First-principles data

compound & space group & case & method & remark & formation energy relative to that of interstitial O next to a vacancy of Al [eV] \\
\hline
AuAl2 & Fm-3m & O at a vacancy of Au near Au on Al's site & r²SCAN & not checked against measurements & -1.08 \\